DFT results

Task: estimate the r²SCAN result for GaMg2LaO5 in P-1.
Answer: E_f -2.92 eV per atom

Task: estimate the r²SCAN result for GaIrAg2 in P4/nmm.
Answer: E_f -0.06 eV per atom

Task: estimate the r²SCAN+U result for MoMnNaO5 in Cm.
Answer: E_f -1.97 eV per atom

Q: What does r²SCAN+rVV10 give for SnGe2O5 in Cmmm?
A: The E_f is -1.47 eV per atom.

Q: What does r²SCAN give for Mg3B2N4 in P21/c?
A: The E_f is -1.10 eV per atom.

Task: estimate the r²SCAN result for Ti2O3 in Ia-3.
Answer: E_f -3.11 eV per atom
Experimentally, Ti2O3 (R-3c) has a formation enthalpy of -1535.5 kJ/mol (298 K).

Task: estimate the r²SCAN+rVV10 result for Ti3CrSe6S2 in R-3m.
Answer: E_f -1.16 eV per atom

Task: estimate the r²SCAN+rVV10 result for Ta2Ag2Se5 in P21/c.
Answer: E_f -0.64 eV per atom

Task: estimate the r²SCAN+rVV10 result for NH4Mo2F13 in C2.
Answer: E_f -2.18 eV per atom

Task: estimate the r²SCAN result for NaLaRu4As4 in P4mm.
Answer: E_f -0.53 eV per atom

Q: What does r²SCAN give for USmNaO5 in P21/c?
A: The E_f is -3.24 eV per atom.

Task: estimate the r²SCAN+rVV10 result for FeNiCuKrS4 in P1.
Answer: E_f -0.37 eV per atom

Task: estimate the r²SCAN result for Be2SiO4 in Pc.
Answer: E_f -2.94 eV per atom
In experiments on Be2SiO4 (R-3), the formation enthalpy is -2149.3 kJ/mol (298.15 K).

Q: What does r²SCAN give for HfGe5 in Cmcm (no spin)?
A: The E_f is -0.09 eV per atom.

Task: estimate the r²SCAN result for Sc3SrAs3 in P4/mmm.
Answer: E_f -1.36 eV per atom

Q: What does r²SCAN give for Ti5Si2O in P21/m?
A: The E_f is -1.20 eV per atom.